Q: What does r²SCAN give for Ge-doped GaN (P63mc, 2.78% of Ga sites substituted, 1.2×10²¹ cm⁻³) (ordered neutral dopants, r2SCAN lattice parameters of the pristine host, site symmetry 3m) (remark: not checked against measurements)?
A: The mean nearest-neighbor distance of Ge is 1.890 Å, the shortest nearest-neighbor distance of Ge is 1.889 Å, the longest nearest-neighbor distance of Ge is 1.894 Å, the displacement of Ge from the lattice site is 0.00 Å and the mean nearest-neighbor distance of the replaced atom in the undoped host is 1.948 Å.

Q: What does HSE give for the C-Pt pair (C(i)–Pt(Si)) in Si-I (charge +1, spin 1/2, about Cs symmetry, nucleus: Si with 1 C at 1.81 Å, 3 Si at 2.34 to 2.44 Å and 1 Pt at 2.45 Å, 1.81 Å from the atom with the most spin) (remark: the isotropic part lacks core polarization)?
A: The principal ²⁹Si hyperfine value (smallest in size) is 31.3 MHz, the principal ²⁹Si hyperfine value (middle in size) is 35.3 MHz and the principal ²⁹Si hyperfine value (largest in size) is 36.8 MHz.

Q: What does HSE give for a Li dopant on a Zr site (Li(Zr)) in monoclinic ZrO2 [P2_1/c] (lowest-energy configuration for each charge state) (remark: a doubtful state; not checked against measurements)?
A: The transition level above valence band (0/-1) is 1.58 eV, the pressure coefficient of the transition level's height above the valence band (0/-1) is -13 meV/GPa and the pressure coefficient of the transition level's depth below the conduction band (0/-1) is 10 meV/GPa.

Task: estimate the transition-state theory on r2SCAN+rVV10 result for the etch step NF3(g) → F (on 3 Ag) + NF2 (near the surface, with no covalent bond to it) (NF3 breaking its N-F bond) on pristine Ag(111) surface (1.15 nm² surface cell) (remark: not checked against measurements; a structure isn't fully relaxed; the path was followed in a higher electronic state).
Answer: log10 of the rate of crossing the barrier in s⁻¹ (from the gas at 1 Torr, per free site, 25 °C) 3.1, log10 of the rate of crossing the barrier in s⁻¹ (from the gas at 1 Torr, per free site, 250 °C) 3.3, log10 of the rate of crossing the barrier in s⁻¹ (from the gas at 1 Torr, per free site, 600 °C) 3.6, log10 of the rate constant of crossing the barrier in s⁻¹ (from the adsorbed state, 25 °C) 10.0 and log10 of the rate constant of crossing the barrier in s⁻¹ (from the adsorbed state, 250 °C) 11.3

Q: What does transition-state theory on rev-vdW-DF2//r2SCAN+rVV10 give for the reaction Ru(chd)(CO)3 → Ru(chd)(CO)3* (between the inhibitors; Ru(chd)(CO)3 = tricarbonyl(1,3-cyclohexadiene)ruthenium) at a full inhibitor layer of 3-hexyne (bound by hexyne → C6H9* + ½ H2; 3.2 per nm²), less one molecule per cell, on bare Ru(0001) (1.57 nm² cell, gas at 10 Pa) (remark: not checked against measurements; from a constrained structure, not a true saddle; other bonds change too; the inhibitors move aside, over an unknown barrier; the top may be a constrained point on the way into the layer; with estimated vibrations)?
A: The log10 of the reverse rate constant in s⁻¹ (250 °C) is -10.2.

Q: What does LAK + Boltzmann transport with a constant mean free path give for LiMgPdSn [F-43m] (crystal structure from r2SCAN) (remark: the same calculation in r2SCAN missed its lab check)?
A: The apparent carrier density from the size of the mean Hall coefficient at 295 K is 2.40 ×10²² cm⁻³ and the Hall mobility at 295 K per nm of mean free path is 2.15 cm²/(V s).

Task: estimate the HSE06 band edges on the r2SCAN+rVV10 line-up result for a parallel-plate capacitor of wurtzite-type Zn0.67Mg0.33O(0001) with both Pt(111) plates grounded (tFE = 8 cation layers, ordered alloy (minority-cation zigzag chains), Pt (fcc) strained to the FE, abrupt interfaces, single domain) (remark: this method missed its lab check).
Answer: electron barrier (interface that the polarization points away from) 0.85 eV, electron barrier (interface that the polarization points toward) 1.44 eV, hole barrier (interface that the polarization points away from) 2.59 eV and hole barrier (interface that the polarization points toward) 2.01 eV

Q: What does binary-encounter-Bethe (BEB) theory on Hartree-Fock orbitals with an ωB97M-V threshold give for gaseous Si(OH)(OEt)3 (name: triethoxy(hydroxy)silane) (remark: not checked against measurements)?
A: The total electron-impact ionization cross section at 100 eV is 23.6 Å², the total electron-impact ionization cross section at 200 eV is 19.5 Å², the total electron-impact ionization cross section at 500 eV is 11.8 Å² and the total electron-impact ionization cross section at 1000 eV is 7.23 Å².

Q: What does ωB97M(2) with measured sublimation enthalpies and rev-vdW-DF2's formation energy of the solid give for the reaction RhH(PF3)4(g) + 2 SiH2I2(g) → RhSi(s) + SiI4(g) + 4 PF3(g) + 5/2 H2(g) (remark: the same calculation in ωB97M-V missed its lab check)?
A: The reaction enthalpy at 298 K is 0.35 eV.

Q: What does ωB97X-D3(BJ) give for gaseous Si(iPr)4 (name: tetraisopropylsilane)?
A: The Si-C distance (center to ligand) is 1.898 Å, the smallest C-Si-C angle is 107 degrees and the largest C-Si-C angle is 114 degrees.

Task: estimate the r2SCAN+rVV10 on rescaled rev-vdW-DF2 geometries result for W in place of one Si atom 3.2 Å below the Si-terminated Mo3Si(110) surface (remark: the same calculation in rev-vdW-DF2 missed its lab check on pure metals).
Answer: substitution energy (W taken from solid W, Si returned to solid Si) 2.31 eV

Task: estimate the r²SCAN result for an In atom (with a share of the trapped electrons; neighbours O at 2.15, 2.19, 2.32, 2.44 and 2.61 Å; nearest metal In at 2.83 Å; 2.63 Å from the defect) at interstitial H (charge -1; as a hydroxyl; nearest metals Ga at 2.3 Å, In at 2.4 Å, In at 2.6 Å, Zn at 2.7 Å and In at 2.9 Å) in amorphous In-Ga-Zn oxide (In:Ga:Zn = 2:1:2) (remark: such values missed their lab check, which had only other elements; a learned potential made the glass; metals trap two of the electrons, and in HSE06 such forms are almost never as stable as charge +1).
Answer: quadrupole coupling C_Q of ¹¹⁵In -381 MHz and field-gradient asymmetry η 0.56